r²SCAN run on K2NpO4 (#139) finished: net spin moment = 0.00 μB/atom
r²SCAN run on Mg2Zr5O12 (#1) finished: net spin moment = 0.00 μB/atom
r2SCAN+rVV10 run on PbHgS (#11) finished: net spin moment = 0.00 μB/atom
r²SCAN run on Ir2AlGe2 (#164) finished: net spin moment = 0.00 μB/atom
r2SCAN+U run on Y24Cu7FeO48 (P-1) (remark: the magnetic order is undecided) finished: net spin moment = 0.04 μB/atom
r2SCAN+rVV10 run on Ba4TiP4 (#218) finished: net spin moment = 0.00 μB/atom
r²SCAN run on GaTi4N3 (#194) finished: net spin moment = 0.00 μB/atom
r2SCAN+rVV10 run on NaUCl6 (#12) (remark: the magnetic order is undecided) finished: net spin moment = 0.12 μB/atom